Simulation summary

Calculations on Pd_Mo in free-standing monolayer 2H-MoS₂ with rev-vdW-DF2 (remark: not checked against measurements) yield a formation energy in the neutral charge state with chemical potentials from fcc Pd and bcc Mo of 5.13 eV.
With HSE06, we obtain for W on Se's site beside a vacancy of Se in the same plane in free-standing monolayer 2H-WSe2 (remark: not checked against measurements) a formation energy when neutral (from bcc W and solid Se) of 8.51 eV, a formation energy at q = 0 under tungsten-rich conditions of 6.57 eV and a formation energy at q = 0 under selenium-rich conditions of 10.46 eV.
With rev-vdW-DF2, we obtain for Na_ad on free-standing ML InSe (remark: depends on the cell's size; not checked against measurements) a formation energy of the neutral defect relative to bulk bcc Na of -0.70 eV.
Calculations on substitutional Co on the N site (Co_N) in freestanding monolayer h-BN with rev-vdW-DF2 (remark: depends on the cell's size; not checked against measurements) yield a formation energy when neutral (from hcp Co and N2 gas) of 7.26 eV.
With HSE06, we obtain for free-standing 2H-WS₂ monolayer with an N interstitial inside the layer (remark: the same atoms are lower as another defect; not checked against measurements) a ΔHf(q = 0) vs N₂ gas of 4.22 eV.
Calculations on NO on Se's site in free-standing monolayer 2H-MoSe2 with HSE06 (remark: the same atoms are lower as another defect; a lower bound, as the guest's own compounds aren't counted; not checked against measurements) yield a zero-charge formation energy under molybdenum-rich conditions, with nitrogen from N₂ gas and oxygen from O₂ gas of 0.43 eV and a zero-charge formation energy under selenium-rich conditions, with nitrogen from N₂ gas and oxygen from O₂ gas of 1.58 eV.
Calculations on Pd on S's site in free-standing monolayer 1T-SnS2 with rev-vdW-DF2 (remark: not checked against measurements) yield a formation energy when neutral (from fcc Pd and α-S) of 1.61 eV.
Calculations on free-standing 2H-phase MoTe₂ monolayer with one Te atom replaced by N₂ with r²SCAN+rVV10 (remark: a lower bound, as the guest's own compounds aren't counted; not checked against measurements) yield a ΔEf, neutral charge state, Mo-rich, N supplied by N₂ gas of 2.09 eV and a ΔEf, neutral charge state, Te-rich, N supplied by N₂ gas of 2.42 eV.
With HSE06, we obtain for Bi_Se substitutional impurity in free-standing monolayer SnSe with a puckered honeycomb lattice (remark: a lower bound, as the guest's own compounds aren't counted; not checked against measurements) a neutral-state formation energy at Sn-rich chemical potentials, with solid bismuth as the Bi source of 1.16 eV and a neutral-state formation energy at Se-rich chemical potentials, with solid bismuth as the Bi source of 1.95 eV.
Calculations on substitutional Cl on the O site in freestanding SnO monolayer with HSE06 (remark: the same atoms are lower as another defect; not checked against measurements) yield a formation energy when neutral (from Cl2 gas and O2 gas) of 2.72 eV.
Calculations on Sn-site Bi in free-standing 1T-SnSe₂ single layer with rev-vdW-DF2 (remark: not checked against measurements) yield a neutral formation energy referenced to solid Bi and α-Sn of 0.88 eV.